Simulation summary

According to r²SCAN-D4//rev-vdW-DF2, gaseous InC6H16NO in the saturated vapor over solid In2(C2H6NO)2(Et)4 (C2H6NO has SMILES NCC[O-]) (hypothetical molecular crystal built by substitution into the Al analogue's structure, P21/c, 2 f.u. per primitive cell) (remark: the same calculation in rev-vdW-DF2 missed its lab check on differences between like compounds; melting and decomposition are ignored; this method overstates metal-organics' vapor pressures, on average over tenfold) has a mole fraction at the temperature giving a vapor pressure of 1 Torr of 0.00022.
At the harmonic transition-state theory on rev-vdW-DF2 level, the reaction Si<sub>2</sub>H<sub>6</sub>* → 2 SiH<sub>3</sub>* on Si-terminated NiSi<sub>2</sub>(111) precovered with 1.7 PF<sub>3</sub> per nm² (surface cell area 1.15 nm²) (remark: this method missed its lab check on clean surfaces' barriers; an adsorbed state may be short-lived; only an estimate, as no saddle converged) shows a log10 k<sub>b</sub> (s⁻¹ per site, unit coverages) at 300 °C of -4.5.
At the r²SCAN ΔSCF on r²SCAN+rVV10 geometries level, a C atom (in C9H24HfN3; bonded to 3 H and N; one of 3 alike) of the adsorbed product of the step Hf(NEtMe)4 → Hf(NEtMe)3* + NEtMe* on bare monoclinic ZrO2(-111) (coverage 0.75 per nm²) (remark: not checked against measurements; the product may have lower forms) shows a core-level C 1s binding-energy shift relative to C bonded to 3 H and N in gaseous Hf(NEtMe)4, a mean over 4 such atoms of -0.22 eV, an initial-state effect on the C 1s CLBE shift, referenced to C bonded to 3 H and N in Hf(NEtMe)4 vapor, mean over 4 such atoms of 0.93 eV and a final-state part of the C 1s binding-energy shift vs. the mean of 4 C atoms bonded to 3 H and N in gas-phase Hf(NEtMe)4 of -1.15 eV.
According to ωB97X-D3(BJ), the gas-phase protolysis Nb(N(CH<sub>3</sub>)<sub>2</sub>)5 + HCl → Nb(N(CH<sub>3</sub>)<sub>2</sub>)4Cl + HN(CH<sub>3</sub>)<sub>2</sub> has a length of the newly formed Nb–Cl bond in the first product of 2.47 Å, a Mayer bond order (MBO) of the newly formed Nb–Cl bond in the first product of 1.02, a Hirshfeld partial charge on the Nb atom of the first product of 0.82 e, a length of the new hydrogen–nitrogen bond in the second reaction product of 1.01 Å and a MBO of the newly formed H–N bond in product 2 of 0.98.
At the optB88-vdW//rev-vdW-DF2 level, cyclo[C(CH3)CH2CH2CH2CH2] adsorbed on Ir(100) (remark: the same calculation in rev-vdW-DF2 missed its lab check) shows a ΔE<sub>form</sub> (ref. CH<sub>4</sub>(g) and H<sub>2</sub>(g)) of 3.55 eV.
At the r²SCAN ΔSCF on HSE06 geometries level, a C atom (bonded to 1 H at 1.09 Å and 3 Si at 1.86 to 1.87 Å; bonded to the added H; 0.7 Å into the 4H-SiC from the interface) at a Si vacancy with added 2 H (charge 0; 2.1 Å into the 4H-SiC from the interface) in a stack of SiO<sub>2</sub> on (11-20)-oriented SiC (4H polytype) (remark: atoms' shifts narrowly missed their lab check; one small model of the interface) shows a C 1s core-level shift relative to the mean binding energy inside defect-free 4H-SiC of 0.23 eV.
According to LAK on r²SCAN geometries, substitutionally W-doped Zn<sub>2</sub>SnO<sub>4</sub> (P<sub>4122</sub>) (6.25% of Zn sites, 1.5×10²¹ cm⁻³) (neutral dopant in a periodic supercell, site coordinated by 6 O, undoped r2SCAN lattice parameters, site symmetry 2, without SOC) (remark: not checked against measurements) has an ε<sub>F</sub> − ε<sub>c</sub> for rigid undoped-host bands at matched electron concentration of 1.361 eV and a rigid-band density of states at the Fermi level of the undoped host at the same electron concentration of 2.2e+21 per eV per cm³.
According to r²SCAN+rVV10 with HSE06 band edges, Er on In's site in In3AlAs4 [P-43m] (an ordered alloy) has a stable dopant charge state q (the only one) of 0.00 e.
At the r²SCAN+rVV10 level, the reaction Zn-O + CH3OH → Zn-OCH3 + H-O of one molecule with one Zn-O bond in glassy InGaZnO<sub>4</sub> (one 2.05 Å bond, chosen for its low-lying saddle point, between the attacked Zn (bonded to 4 O) and the leaving O (bonded to 2 Ga and 2 Zn, at 99°, 113° and 126° to the bond)) (remark: this method missed its lab check on reaction energies; a learned potential made the glass; other bonds change too; the search is unsure in glasses with a metal; the molecule falls apart with no barrier) shows a ΔE<sub>r</sub> with respect to the isolated gas molecule and the empty glass host (exothermic if < 0) of 0.55 eV.
At the r²SCAN ΔSCF level, a random atom in amorphous indium-zinc oxide (1:5 In:Zn) (defect-free) (remark: not checked against measurements; a learned potential made the glass) shows a mean shift in In 3d core-electron binding energy (ΔCEBE) across 12 sites, measured from the indium average in the defect-free film of -0.19 eV, an In 3d BE shift vs. the defect-free film's In mean (lowest of 12 sites) of -0.56 eV, an In 3d core-level shift (CLS) from the mean In 3d BE of the defect-free film, maximum across 12 sites of 0.36 eV, a dispersion (1 s.d.) of indium 3d core-level shifts among 12 sites of 0.27 eV, an average In 3d binding energy shift of the 4 In atoms coordinated by 5 O, with respect to the In average in the defect-free film of -0.24 eV and an average In 3d binding energy shift of the 6 In atoms coordinated by 6 O, with respect to the In average in the defect-free film of -0.31 eV.
According to optB88-vdW//rev-vdW-DF2, SiBr<sub>2</sub>* on ScSi(010) (Sc/Si termination, cell with c < a < b) (remark: the same calculation in rev-vdW-DF2 missed its lab check) has an adsorption energy (negative values indicate binding) of -3.47 eV and a formation energy w.r.t. HBr(g) + SiH<sub>4</sub>(g) + H<sub>2</sub>(g) of -3.74 eV.
According to PBEsol on r²SCAN geometries, Ni on Ti's site at the I2 stacking fault on (0001) in Ti [P6<sub>3</sub>/mmc, hexagonal] (remark: not checked against measurements) has a segregation energy at the site closest to the fault plane (negative = bound) of -0.046 eV and a ΔE<sub>seg</sub> (most favorable site near the fault, negative = segregation favored) of -0.173 eV.
At the HSE06 on r²SCAN geometries level, an O atom (bonded to 3 Ga at 1.86 to 2.03 Å) in amorphous In-Ga oxide (In:Ga = 1:2) (defect-free, quenched sample 5) (remark: such values missed their lab check; a learned potential made the glass) shows an oxygen-17 quadrupolar coupling C_Q of 5.95 MHz.
According to HSE06, Ag<sub>Hf</sub> in monoclinic HfO<sub>2</sub> [P2<sub>1</sub>/c, monoclinic] (charge -2, spin 1/2, about C1 symmetry, nucleus: O with 3 Hf at 2.13 to 2.19 Å and 1 Ag at 2.23 Å, 2.23 Å from the atom with the most spin) has an isotropic hyperfine parameter a for ¹⁷O of -48.7 MHz, an anisotropic ¹⁷O hyperfine coupling constant b (A∥ = a + 2b) of -19.2 MHz, a ¹⁷O quadrupole coupling constant of -1.49 MHz, an electric field gradient asymmetry parameter of 0.43, a N↑ − N↓ in the atom's Voronoi cell of 0.111 electrons and a local s-channel spin population (PAW-sphere projection) of 0.006 electrons.
At the LAK on r²SCAN geometries level, a Zn atom (bonded to 4 O; 2.25 Å from the defect) at two interstitial H from a split H2 (charge 0; as one H on metal and a hydroxyl; the metals nearest to either H are Zn at 1.7 Å, Zn at 1.8 Å, Zn at 2.2 Å, In at 2.6 Å and In at 2.8 Å) in amorphous In-Ga-Zn oxide (In:Ga:Zn = 2:1:3) (remark: such values missed their lab check; a learned potential made the glass) shows a ⁶⁷Zn quadrupolar coupling constant C_Q of 14.7 MHz.
According to B3LYP-D4/C-PCM, the first transition state in the aqueous cleavage of the Si-C bond of Si(CH3)(OH)2-CH3 (a cluster model of a low-k organosilicate) by OH⁻ (3 further explicit waters, etchant at 1 mol/L, associative path; at this point: Si-O forms) has a Si–C_LG distance (LG: leaving group) of 1.876 Å, a magnitude of the imaginary vibrational frequency of 140 cm^-1, a d(Si–O) of the forming bond of 2.396 Å and an angle between the incoming and leaving groups at the reaction center of 82 degrees.
According to r²SCAN+rVV10, layered hexagonal AlN held planar, containing substitutional oxygen on 6.25% of anion sites compensated by vacancies on 2.08% of cation sites (clamped to the wurtzite phase's (0001) plane at +3% biaxial strain, Al47N45O3 cell) (remark: not checked against measurements) has a cell parameter a of 3.197 Å and a c of 4.236 Å.
According to PBEsol on HSE06 geometries, the La<sub>Al</sub>–Cu<sub>i</sub> center in alpha-Al<sub>2</sub>O<sub>3</sub> [R-3c, rhombohedral] (charge +3, spin 1, about C1 symmetry, nucleus: O with 4 Al at 1.90 to 2.13 Å and 1 Cu at 1.92 Å, 1.92 Å from the atom with the most spin) (remark: the sign means little, as η is near 1) has a ¹⁷O quadrupole coupling constant of -3.37 MHz.
According to r²SCAN+rVV10, one N2 molecule in BPSG with an atomic ratio B:P:Si = 3:2:14 (modeled as Si<sub>28</sub>B<sub>6</sub>P<sub>4</sub>O<sub>75</sub>) (at one cell's bottleneck, in a ring of 5 Si, 3 B, 2 P and 10 O atoms, centred 1.99 Å from the nearest atom of the undisturbed glass, closest contact N to B 2.56 Å) (remark: the glass is a bond-switching model) has a length of the activated jump of 4.4 Å, a maximum net host-atom displacement Δr<sub>max</sub> for the jump of 0.9 Å, an E<sub>m</sub> of that single hop from its higher-energy site (coarser settings) of 0.35 eV and a single-hop migration barrier from the deeper site (coarser settings) of 0.62 eV.
At the ωB97X-D3(BJ) level, the reactant complex of the gas-phase ligand exchange ZrH2Cl2 + SiH4 → ZrH3Cl + SiH3Cl (singlet) shows a Si-Cl internuclear distance for the bond formed in going from reactants to products of 4.50 Å and a MBO of the Si–Cl bond that forms in the reaction of 0.00.
At the RPBE//r²SCAN+rVV10 level, the reaction La(Me2amd)* + Cl* + H(Me2amd)(g) → La(Me2amd)2* + HCl(g) (Me2amd = N,N'-dimethylacetamidinate) at a top La atom (originally bonded to 8 Cl) on LaCl<sub>3</sub> (10-10) surface (1.96 nm² surface cell) (remark: not checked against measurements) shows a ligand-uptake reaction energy of 1.24 eV.
According to r²SCAN, interstitial H in amorphous In-Ga-Sn-Zn oxide (In:Ga:Sn:Zn = 2:1:1:2) (mean over O sites bonded to 2 In + 1 Ga) (remark: a learned potential made the glass; not checked against measurements) has a ΔE relative to the O-site average, q = +1 of -0.09 eV.
At the HSE06 on r²SCAN+rVV10 geometries level, rock salt AlN with As on 4.17% of the anion sites (Al<sub>48</sub>N<sub>46</sub>As<sub>2</sub> supercell, zero stress) (remark: this method missed its lab check) shows a computed band-gap energy (counting any defect levels) of 3.24 eV.
According to r²SCAN, Hf<sub>0.5</sub>Zr<sub>0.5</sub>O<sub>2</sub> in the tetragonal P42/nmc phase with 3.12% strontium and 6.25% tantalum substitution on the cation sublattice (zero pressure, one Zr<sub>15</sub>Hf<sub>14</sub>Ta<sub>2</sub>SrO<sub>64</sub> SQS) (remark: not checked against measurements; the tetragonal cell is distorted, and is tetragonal only on average) has a shortest axis of the pseudocubic unit cell of 5.106 Å, an intermediate pseudocubic lattice constant of 5.109 Å and a longest edge of the pseudocubic cell of 5.194 Å.
At the BEEF-vdW on rev-vdW-DF2 geometries level, an ordered monolayer of the thiol C11H24OS (R-SH → RS* + ½ H2, R = 11-hydroxyundecyl) on bare Al(111) (remark: this kind of calculation missed its lab check) shows a packing density with the lowest energy per molecule among 3.63, 4.15 and 4.84 of 3.63 molecules/nm².
According to RPBE//rev-vdW-DF2, the surface step Al(N(CH<sub>3</sub>)<sub>2</sub>)2(a) → Al(N(CH<sub>3</sub>)<sub>2</sub>)(a) + N(CH<sub>3</sub>)<sub>2</sub>(a) over the Al-terminated (10-11) surface of Ni<sub>2</sub>Al<sub>3</sub> has an activation barrier relative to the adsorbed reactant of 0.73 eV.
At the PBEsol on HSE06 geometries level, the B<sub>Si</sub>–N<sub>O</sub> center in sinoite (Si<sub>2</sub>N<sub>2</sub>O) (charge +1, spin 1/2, about C1 symmetry, nucleus: Si with 1 O at 1.60 Å and 3 N at 1.70 to 1.81 Å, 2.68 Å from the atom with the most spin) shows a N↑ − N↓ in the atom's Voronoi cell of 0.020 electrons.
At the HISS level, the Mg<sub>Zn</sub>–V<sub>O</sub> center in wurtzite ZnO [P6<sub>3</sub>mc, hexagonal] (total magnetic moment 1 μB for q = +1 and 0 μB for q = 0) (remark: one charge is never the lowest (negative U); the pair isn't bound at some charges; from an extrapolated curve; such barriers missed their lab check, and real ones can be far lower) shows an electron capture barrier E<sub>b</sub> (classical, CCD, initial charge state q = +1) of 0.00 eV.
According to r²SCAN+rVV10, the etch step *TaOF + *F → TaOF2(g) (the Ta is an adatom, and takes F from the terrace) on Ta(110) whose terrace holds 0.8 F atoms per nm² (1.23 nm² surface cell) has a QTAIM charge of the reacting F atom in the transition state of -0.80 e.
According to PBE0-D3(BJ)//ωB97X-D3(BJ), the abstraction reaction RhCl(CO)<sub>2</sub> + GeH<sub>3</sub> → Rh(CO)<sub>2</sub> + GeH<sub>3</sub>Cl in the gas phase (remark: the same calculation in ωB97M-V missed its lab check on transition metals' reaction enthalpies) has an enthalpy change from reactants to products at 298 K of -42.0 kJ/mol.
According to PBEsol, perovskite BaTiO<sub>3</sub> with 2 substitutional Gd_Ba and 1 V_Ba in 8 formula units (lowest-energy configuration found, zero stress, space group P4mm, pseudocubic axes with a ≤ b ≤ c) (remark: the same calculation in PBEsol on the r2SCAN+rVV10 structure missed its lab check; functionals give different forms of the perovskite cell) has an optical dielectric constant ε<sub>opt</sub> (E ∥ a) of 5.93, an electronic dielectric constant ε<sub>∞</sub> along b of 5.93 and an optical dielectric constant along the c axis of 5.05.
According to PBEsol on HSE06 geometries, Ga on Hf's site next to Y on Hf's site in HfZrO4 [Pc] (polar orthorhombic phase, Hf and Zr in alternate (001) planes, charge -1, spin 1/2, about C1 symmetry, nucleus: Hf with 7 O at 2.05 to 2.24 Å, 3.64 Å from the atom with the most spin) (remark: a lower, rearranged state exists; the isotropic part lacks core polarization) has an isotropic hyperfine coupling constant of ¹⁷⁷Hf of -10.1 MHz and a dipolar ¹⁷⁷Hf hyperfine coupling constant T (A∥ = a<sub>iso</sub> + 2T) of 0.18 MHz.